Crystal; Symmetry; Case; Functional; Result
HfTaSe4; P2/m; 2D form, 2 monolayers; LDA; electronic density of states near the Fermi level (within about 0.2 eV) 0.378 states/eV per atom
Cs2Mg2Br3I3; P-6m2; -; PBEsol; incompressibility 13 GPa
HfZrN2; P4/mmm; +1% biaxial strain in the (001) plane; PBEsol; "cell parameter a 3.232 Å; c-axis lattice parameter 4.507 Å"
AlBN2; R3m; neutral vacant Al site, 28-atom host supercell, chemical potentials taken from the elemental phases; PBEsol; formation energy 7.57 eV